We ran r2SCAN meta-GGA on cubic SrLaIr4 (F-43m, No. 216) and found that its mean Bader charge on strontium atoms is 1.31 e, its mean Bader charge on lanthanum atoms is 1.54 e and its mean Bader charge on iridium atoms is -0.71 e.
We ran r2SCAN meta-GGA on monoclinic CaGdAl3O7 (P21, No. 4) and found that its magnetic moment per atom is 0.58 Bohr magnetons per atom.
When Mg6NiCrO8 (P4/mmm) is calculated with r2SCAN+U, the electron effective mass m* is 1.60 m₀.
We ran r2SCAN meta-GGA on rhombohedral Na2PbSnF6 (R3, No. 146) and found that its formation enthalpy is -2.65 eV atom⁻¹.